Calculated properties

Sn2ZnRh4Fe (#123) by GGA-PBEsol (remark: not the ground state; without LO-TO splitting) => highest phonon wavenumber at q = 0 (without LO–TO splitting) 231 1/cm
Ta3Co7FeAl (P3m1) by SevenNet-0 (machine-learned potential) (remark: without LO-TO splitting) => highest phonon wavenumber at q = 0 (without LO–TO splitting) 313 1/cm
GaIr2Ti (#139) by PET-OMat-S (machine-learned potential) (remark: without LO-TO splitting) => highest phonon wavenumber at q = 0 (without LO–TO splitting) 249 1/cm
Fe6NiCo (#65) by PET-OMat-S (machine-learned potential) (remark: without LO-TO splitting) => highest phonon wavenumber at q = 0 (without LO–TO splitting) 299 1/cm
Sn4Co6Pd (#156) by PET-OMat-S (machine-learned potential) (remark: without LO-TO splitting) => highest phonon wavenumber at q = 0 (without LO–TO splitting) 274 1/cm
GaPd2Pt (#123) by GGA-PBEsol (remark: without LO-TO splitting) => highest phonon wavenumber at q = 0 (without LO–TO splitting) 226 1/cm
HgMgGe2As4 (#82) by GGA-PBEsol (remark: without LO-TO splitting) => highest phonon wavenumber at q = 0 (without LO–TO splitting) 292 1/cm
C28H16N2 (C2/c), at 6 GPa by r²SCAN+D3(BJ) (remark: without LO-TO splitting) => highest phonon wavenumber at q = 0 (without LO–TO splitting) 3295 1/cm
Mn4NO (#109) by PET-OMat-S (machine-learned potential) (remark: not the ground state; doubtful: it relaxed to a cell whose proportions differ from the given one's by over 8%; without LO-TO splitting) => highest phonon wavenumber at q = 0 (without LO–TO splitting) 421 1/cm
IrTi6S2 (#189) by PET-OMat-S (machine-learned potential) (remark: without LO-TO splitting) => highest phonon wavenumber at q = 0 (without LO–TO splitting) 334 1/cm
GaIn3NSb3 (#6) by PET-MAD-S 1.6 (machine-learned potential) (remark: without LO-TO splitting) => highest phonon wavenumber at q = 0 (without LO–TO splitting) 522 1/cm
Mo3W2Ta3 (#47) by EAM (force field) (remark: without LO-TO splitting) => highest phonon wavenumber at q = 0 (without LO–TO splitting) 239 1/cm
MgLuCu2 (Amm2) by GGA-PBEsol (remark: without LO-TO splitting) => highest phonon wavenumber at q = 0 (without LO–TO splitting) 231 1/cm
PAsTe3 (#11) by PET-OMat-S (machine-learned potential) (remark: without LO-TO splitting) => highest phonon wavenumber at q = 0 (without LO–TO splitting) 269 1/cm
PbHgS2 (P3m1) by GGA-PBEsol (remark: without LO-TO splitting) => highest phonon wavenumber at q = 0 (without LO–TO splitting) 296 1/cm
AlSnMn2 (#123) by GGA-PBEsol (remark: without LO-TO splitting) => highest phonon wavenumber at q = 0 (without LO–TO splitting) 306 1/cm